formula & space group & system & functional & remark & result \\
\hline
KTe (dipotassium ditelluride) & Pbam, #55 & - & r2SCAN+D3(BJ) & - & lowest optical-branch frequency at the BZ center (negative for an imaginary mode) 27.91 cm-1 \\
TaTiSi & I4/mmm & - & LDA (VWN) & - & density of states within about 0.2 eV of the Fermi energy 0.622 states/eV per atom \\
Cd2MgSeTe2 & C2, #5 & - & DFT-r2SCAN & without LO-TO splitting & highest phonon wavenumber at q = 0 (without LO–TO splitting) 273 cm-1 \\
MnFeZn4 & P4/mmm, #123 & - & DFT-HSE06 & - & net spin moment 1.17 μ_B/atom \\
Cs6Au2IBr3 & C2, #5 & - & DFT-r2SCAN & without LO-TO splitting & highest phonon wavenumber at q = 0 (without LO–TO splitting) 85 cm-1 \\
ZrPd5As & P4/mmm & - & PET-OMat-S (machine-learned potential) & without LO-TO splitting & highest phonon wavenumber at q = 0 (without LO–TO splitting) 215 cm-1 \\
Zn8AgAu & P2/m & on the lattice of Ni8AgAu & DFT-PBEsol & - & lowest optical-branch frequency at the BZ center (negative for an imaginary mode) 63.91 cm-1 \\
chalcopyrite ZnSiSb2 & - & - & DFT-HSE06 & - & lowest optical-branch frequency at the BZ center (negative for an imaginary mode) 59.54 cm-1 \\
TaVGe & Imma, #74 & - & DFT-HSE06 & without LO-TO splitting & highest phonon wavenumber at q = 0 (without LO–TO splitting) 439 cm-1 \\
La6MnZnN2 & I4/mmm, #139 & -1.2% biaxial strain in the (110) plane & DFT-r2SCAN & - & computed band gap 0.00 eV \\
Ag2HgCl3I & P1, #1 & - & DFT-PBEsol & - & θD from elastic constants 92.66 K \\
ZrTi2Pt3Si3 & P3m1 & - & DFT-HSE06 & - & computed band gap 1.76 eV \\
Na2LaBiTe4 & P2/m, #10 & - & OFR2 & - & atomic volume 32.7 Å3/atom \\
Li2RaSiS4 & I-42m, #121 & - & r2SCAN+D4 & - & lowest optical-branch frequency at the BZ center (negative for an imaginary mode) 81.72 cm-1; mean clamped-ion dielectric constant 4.216; mean long-wavelength refractive index 2.053; double refraction (ne − no) 0.018 \\
pseudobrookite Sc2TiO5 & - & - & HISS & - & computed band gap 5.74 eV \\
CsAsH2 & Cm, #8 & - & RPA@r2SCAN & doubtful: it includes the strain energy of another functional's geometry & ΔEf -0.28 eV/atom \\
BaAg2S2 & I41/amd & - & DFT-r2SCAN & - & lowest optical-branch frequency at the BZ center (negative for an imaginary mode) 21.01 cm-1 \\
LiRuBr6 & R-3 & - & DFT-HSE06 & not the ground state & atomic volume 27.8 Å3/atom \\
LiYRhP & F-43m, #216 & - & DFT (LDA) & - & ΔEf -0.84 eV/atom \\
VFe3 & Pm-3m, #221 & -0.5% uniaxial strain along [111] & PBEsol+DMFT & - & computed band gap 0.00 eV \\
KCaBr3 & Cmcm & - & SCAN & doubtful: it includes the strain energy of another functional's geometry & ΔEf -2.31 eV/atom \\
BaSrC2O6 & P21/m, #11 & - & DFT-HSE06 & - & highest Γ-point phonon frequency of the simulation cell 1559 cm-1 \\
ScRhZn3Cd & R3m & - & RPA@r2SCAN & - & ΔEf -0.37 eV/atom \\
Sc2Co4BCSi2 & Amm2, #38 & - & PBEsol+DMFT & - & largest long-lived d-shell local moment in the paramagnetic state 0.092 Bohr magnetons; max. instantaneous d moment 1.395 Bohr magnetons; quasiparticle mass enhancement 1/Z 1.196 \\
Cu2Au2Ag & C2/c, #15 & +1.5% biaxial strain in the (001) plane, other dimensions held & DFT-PBEsol & without LO-TO splitting & highest phonon wavenumber at q = 0 (without LO–TO splitting) 201 cm-1 \\
ZnAsSe & P-3m1, #164 & - & DFT (LDA) & doubtful: it includes the strain energy of another functional's geometry & ΔEf -0.23 eV/atom \\
Al2GeTe & I-42d, #122 & - & optPBE-vdW & doubtful & electron band mass 0.14 mₑ \\
RbC2N2Br & C2/m, #12 & - & DFT-PBEsol & - & lowest optical-branch frequency at the BZ center (negative for an imaginary mode) -94.32 cm-1; mean clamped-ion dielectric constant 2.268; mean long-wavelength refractive index 1.506 \\
PdIrGeSi & P4mm, #99 & - & PET-OMat-S (machine-learned potential) & - & atomic volume 15.1 Å3/atom \\
D019 Ni3In & - & -0.8% uniaxial strain along [1-100] & DFT-PBEsol & - & lowest optical-branch frequency at the BZ center (negative for an imaginary mode) 87.09 cm-1 \\
Na3SeO4H & P-43m, #215 & - & DFT (LDA) & - & atomic volume 13.5 Å3/atom \\
ordered Ga0.5Al0.5N & I-42d, #122 & - & DFT-HSE06 & - & computed band gap 4.24 eV \\